Compound & Case & Theory & Remark & Result \\
\hline
amorphous InGaZnO$_{4}$ with 6.9 OH groups/nm² & surface Ga atom (bonded to 4 O, and to O of the adsorbate; 2.6 Å below the adsorbate-free surface's top heavy atom) beside intact adsorbed EtOH, coverage 0.86 per nm² & HSE06 ΔSCF on r²SCAN+rVV10 geometries & its lab check passed, but had no case like this; one small patch, and a learned potential made the glass; the surface is metastable, as it has a lower form & core-level Ga 2p3/2 binding-energy shift (relative to the substrate's own line) 0.53 eV \\
abstraction TS for CoCl$_{2}$(g) + CH$_{3}$(g) → CoCl(g) + CH$_{3}$Cl(g) & triplet path & ωB97X-D3(BJ) & - & magnitude of the imaginary frequency 562 cm-1; Co-C distance (additional bond between the two reactants) 1.99 Å; Co-C Mayer bond order (additional bond between the two reactants) 0.58; Co-H distance (additional bond between the two reactants) 1.77 Å; Co-H Mayer bond order (additional bond between the two reactants) 0.24; total Hirshfeld charge on the first reactant's atoms -0.19 e \\